First-principles data

Q: What does r²SCAN give for orthorhombic HfTi5Cr6Ge6 (Amm2)?
A: The density is 7.02 g/cm³, the energy above competing phases is 23 meV/atom, the cohesive energy is 4.55 eV/atom and the states at Fermi level is 0.46 per eV per atom.

Task: estimate the r²SCAN result for triclinic Mn8Si (P1).
Answer: density 6.40 g/cm³, energy above competing phases 73 meV/atom, cohesive energy 3.44 eV/atom and states at Fermi level 0.57 per eV per atom

Q: What does r²SCAN give for AlTi3O6 (P2/c)?
A: The density is 4.48 g/cm³, the cohesive energy is 6.63 eV/atom and the states at Fermi level is 0.149 per eV per atom.

Task: estimate the r²SCAN result for orthorhombic TaCoSi2 (Pbam).
Answer: density 9.54 g/cm³, energy above competing phases 35 meV/atom, cohesive energy 6.03 eV/atom and states at Fermi level 0.40 per eV per atom

Q: What does r2SCAN+U give for orthorhombic Na4MnO4 (Fmm2)?
A: The density is 3.01 g/cm³ and the energy above competing phases is 173 meV/atom.

Task: estimate the r2SCAN+rVV10 result for tetragonal Au2CmBr5 (I4_1/amd).
Answer: density 5.70 g/cm³, energy above competing phases 282 meV/atom, cohesive energy 3.20 eV/atom and states at Fermi level 0.08 per eV per atom

Q: What does r²SCAN give for triclinic Co2Ni13 (P-1)?
A: The density is 9.26 g/cm³, the energy above competing phases is 8 meV/atom, the cohesive energy is 4.66 eV/atom and the states at Fermi level is 1.03 per eV per atom.

Task: estimate the r²SCAN result for orthorhombic BaAg (Cmcm).
Answer: density 5.59 g/cm³, cohesive energy 2.71 eV/atom and states at Fermi level 0.753 per eV per atom
In experiments on BaAg (FeB type, Pnma), the density is 5.68 g/cm³ (X-ray diffraction).

Q: What does r²SCAN give for BaY2WTe6 (Pm)?
A: The density is 5.81 g/cm³, the energy above competing phases is 82 meV/atom, the cohesive energy is 4.44 eV/atom and the states at Fermi level is 0.20 per eV per atom.

Task: estimate the r2SCAN+rVV10 result for Cs8MoAs14S4 (C2).
Answer: density 3.75 g/cm³, energy above competing phases 37 meV/atom and cohesive energy 3.14 eV/atom

Task: estimate the r²SCAN result for orthorhombic SiB2O5 (Pbam).
Answer: density 3.55 g/cm³, energy above competing phases 157 meV/atom and cohesive energy 6.44 eV/atom

Task: estimate the r²SCAN result for orthorhombic ZrTiCr2Ge2 (Pmn2_1).
Answer: density 6.60 g/cm³, energy above competing phases 51 meV/atom, cohesive energy 4.68 eV/atom and states at Fermi level 0.54 per eV per atom

Task: estimate the r2SCAN+rVV10 result for orthorhombic BaHgSnTe4 (Ama2) (spin-restricted).
Answer: density 6.10 g/cm³ and cohesive energy 3.07 eV/atom

Q: What does r²SCAN give for orthorhombic Sr3Au2O4 (Pnnm)?
A: The density is 7.33 g/cm³, the energy above competing phases is 70 meV/atom and the cohesive energy is 4.65 eV/atom.

Task: estimate the r2SCAN+rVV10 result for monoclinic YCr2As3 (P2_1/m).
Answer: density 6.04 g/cm³, energy above competing phases 46 meV/atom, cohesive energy 4.34 eV/atom and states at Fermi level 0.15 per eV per atom

Task: estimate the r2SCAN+rVV10 result for monoclinic Mo3As5 (C2/m).
Answer: density 8.07 g/cm³, energy above competing phases 8 meV/atom, cohesive energy 4.47 eV/atom and states at Fermi level 0.31 per eV per atom